First-principles data

Crystal & Case & Theory & Remark & Area-normalised count of contacts from film nitrogen to electrode titanium [per nm²] & d_min(N_film–Ti_electrode) [Å] & Mean separation of film N and electrode Ti atoms in contact across the interface [Å] & Area-normalised count of contacts from film aluminum to electrode titanium [per nm²] & d_min(Al_film–Ti_electrode) [Å] & Mean separation of film Al and electrode Ti atoms in contact across the interface [Å] \\
\hline
(0001)-oriented wurtzite Al₀.₆₇Sc₀.₃₃N between shorted (111)-oriented platinum electrodes & 8 cation planes thick, ordered alloy with zigzag chains of the rarer cation, fcc Pt strained to fit the film, abrupt single-domain model, with Ti in place of the metal of the electrode's first plane at its top interface, polarized toward the top interface, at the interface that the polarization points toward & r2SCAN+rVV10 & not checked against measurements; an electrode reconstructed & 3.6 & 2.70 & 2.70 & 21.7 & 2.77 & 2.81 \\